Simulation summary

ZnO, vacant Zn site complexed with a S-on-O substitution, charge -1, spin 1/2, about Cs symmetry, nucleus: Zn with 3 O at 1.95 to 1.96 Å and 1 S at 2.30 Å, 2.3 Å from the atom with the most spin, mean of 2 alike by PBEsol on HSE06 geometries (remark: this charge is never the stable one; the isotropic part lacks core polarization) -> isotropic hyperfine coupling constant of ⁶⁷Zn -4.72 MHz, axial component (A∥ − A_iso)/2 of the ⁶⁷Zn hyperfine tensor 2.00 MHz